Q: What does DFT-HSE06 give for mullite-type Bi2Fe4O9?
A: The computed E_g (direct) is 3.60 eV.
When Bi2Fe4O9 (Pbam) is measured, the smallest direct gap is 2.8 eV (film, optical).

Task: estimate the DFT-r2SCAN result for B4 Co4 La1 Th1 (P4/mmm).
Answer: magnetic moment 0.00 Bohr magnetons per atom

Task: estimate the DFT-r2SCAN result for Nb7Ge3 (P63mc).
Answer: volume per atom 17.6 Å3/atom

Q: What does DFT-r2SCAN give for Ag2Hf2O5 (C2/m) (no spin)?
A: The computed E_g (direct) is 2.67 eV.

Task: estimate the r2SCAN+rVV10 result for In1 Sb1 Si1 Sn1 (Pm).
Answer: mass density 5.17 g/cm³, energy relative to competing phases 69 meV per atom, E_coh 3.46 eV per atom and DOS(E_F) 0.03 per eV per atom

Task: estimate the r2SCAN+rVV10 result for Cu1 Se4 Ta2 (F-43m).
Answer: computed electronic band gap 0.00 eV

Q: What does r2SCAN+U give for Cu1 Fe1 O5 Rh2 (P-6m2)?
A: The K_0 is 203 GPa.

Task: estimate the r2SCAN+rVV10 result for NbSbSe4 (P3).
Answer: formation enthalpy -0.60 eV per atom

Task: estimate the r2SCAN+rVV10 result for Te4 Ti1 Zn2 (I-4).
Answer: mass density 5.35 g/cm³, energy relative to competing phases 178 meV per atom and E_coh 3.10 eV per atom

Q: What does r2SCAN+rVV10 give for rock salt PbSe (Fm-3m)?
A: The K_0 is 55 GPa.
When PbSe (Fm-3m) is measured, the bulk modulus is 54 GPa (cubic, from single-crystal elastic constants).

Q: What does DFT-r2SCAN give for Ca3 Nb1 O5 (P-1)?
A: The formation enthalpy is -3.04 eV per atom.

Task: estimate the r2SCAN+DMFT at 600 K with a fixed double counting, paramagnetic result for Fe9 Ga7 (Cmmm) (double counting: fixed, kelvin: 600).
Answer: charge gap of the paramagnetic DMFT solution 0.0 eV, maximum single-axis long-lived local moment of the paramagnetic phase from DMFT 1.84 μB and largest instantaneous local magnetic moment along one axis from DMFT 2.36 μB